MgCd4Zn3O8 [P3m1], neutral Zn vacancy (site 2 of 3), 48-atom cell, from the pure elements by r²SCAN+D3(BJ) (remark: doubtful: it includes the strain energy of another functional's geometry) → formation energy 5.7 eV
rhombohedral Sn4GeTe5 [R-3m, rhombohedral], (11-20) surface, d_slab = 4.4 Å by mBEEF (remark: doubtful: it includes the strain energy of another functional's geometry) → surface energy γ 0.1 J m⁻²